Simulation summary

[HSE06 ΔSCF on r2SCAN geometries] non-crystalline In-Zn oxide of metal composition In:Zn = 2:1, O atom (neighbours In at 2.06 Å (which has 5 O), In at 2.18 Å (6 O), In at 2.19 Å (5 O), In at 2.25 Å (5 O); 2.39 Å from the defect) at an O vacancy holding two H (charge 0; as two H on metals; the missing O was bonded to 4 In; nearest metals In at 1.9 Å, In at 2.1 Å, In at 2.4 Å, In at 2.6 Å and In at 3.4 Å) (remark: not checked against measurements; a learned potential made the glass): core-level O 1s binding-energy shift (relative to its element's mean in the defect-free film) = 0.36 eV